DFT results

amorphous Ga-Zn mixed oxide with a molar Ga-to-Zn ratio of 1:5, O atom (bonded to 1 Ga and 3 Zn; to 3 Zn without the defect; 3.88 Å from the defect) at interstitial H (charge -1; as a hydroxyl; nearest metals Zn at 2.3 Å, Zn at 2.4 Å, Zn at 2.5 Å, Ga at 2.5 Å and Zn at 2.7 Å)
functional: LAK on r2SCAN geometries
remark: such values missed their lab check; a learned potential made the glass; metals trap two of the electrons, and in HSE06 such forms are almost never as stable as charge +1; includes a lasting rearrangement of the glass
¹⁷O quadrupolar coupling constant C_Q: -1.91 MHz

InGaZnO₄ in a low-density amorphous state at 5.53 g/cm³, O atom (neighbours Ga at 1.82 Å (which has 4 O), In at 2.13 Å (3 O), In at 2.20 Å (6 O); 2.95 Å from the defect) at an O vacancy with one H 2.7 Å away (charge -1; as H on metal; the missing O was bonded to 2 In and 1 Zn; the metals nearest to the vacant site are Zn at 1.7 Å, In at 1.7 Å, In at 2.3 Å, Zn at 3.2 Å and In at 3.3 Å)
functional: HSE06 on r2SCAN geometries
remark: such values missed their lab check; a learned potential made the glass; metals trap two of the electrons, and in HSE06 such forms are almost never as stable as charge +1
¹⁷O quadrupolar coupling constant C_Q: 5.83 MHz
asymmetry parameter of the nuclear quadrupole interaction: 0.32

amorphous In-Zn mixed oxide with a molar In-to-Zn ratio of 1:5, O atom (bonded to 2 In and 3 Zn at 1.99 to 2.34 Å), melt-quench model no. 5, without defects
functional: LAK on r2SCAN geometries
remark: such values missed their lab check; a learned potential made the glass; the sign means little, as η is near 1
¹⁷O quadrupolar coupling constant C_Q: -1.05 MHz

amorphous InGaZnO_x (In/Ga/Zn molar ratio 3/2/1), O atom (bonded to 2 In and 1 Ga at 1.80 to 2.18 Å), melt-quench model no. 8, without defects
functional: r2SCAN with semicore states
remark: such values missed their lab check; a learned potential made the glass
¹⁷O quadrupolar coupling constant C_Q: 5.29 MHz

glassy Ga₂O₃, O atom (bonded to 3 Ga; 3.22 Å from the defect) at an O vacancy (charge 0; the missing O was bonded to 4 Ga; nearest metals Ga at 1.2 Å, Ga at 1.7 Å, Ga at 2.2 Å, Ga at 2.5 Å and Ga at 3.5 Å)
functional: LAK on r2SCAN geometries
remark: such values missed their lab check; a learned potential made the glass; the sign means little, as η is near 1
¹⁷O quadrupolar coupling constant C_Q: 4.92 MHz

amorphous In-Ga-Zn oxide (In:Ga:Zn = 1:3:6), O atom (bonded to 4 Zn; 3.50 Å from the defect) at an O vacancy (charge +2; the missing O was bonded to 1 Ga and 2 Zn; nearest metals Zn at 1.8 Å, Ga at 2.4 Å, Zn at 2.5 Å, Zn at 2.7 Å and Ga at 2.8 Å)
functional: HSE06 on r2SCAN geometries
remark: such values missed their lab check; a learned potential made the glass; includes a lasting rearrangement of the glass
¹⁷O quadrupolar coupling constant C_Q: -2.85 MHz

glassy In₂O₃, O atom (bonded to 4 In; 2.98 Å from the defect) at an O vacancy holding two H (charge 0; as two H on metals; the missing O was bonded to 3 In; nearest metals In at 2.2 Å, In at 2.3 Å, In at 2.4 Å, In at 3.2 Å and In at 3.2 Å)
functional: HSE06 on r2SCAN geometries
remark: such values missed their lab check; a learned potential made the glass
¹⁷O quadrupolar coupling constant C_Q: 3.97 MHz

amorphous In-Ga mixed oxide with a molar In-to-Ga ratio of 1:2, O atom (bonded to 1 In and 2 Ga at 1.82 to 2.19 Å), melt-quench model no. 7, without defects
functional: r2SCAN with semicore states
remark: such values missed their lab check; a learned potential made the glass
¹⁷O quadrupolar coupling constant C_Q: 5.01 MHz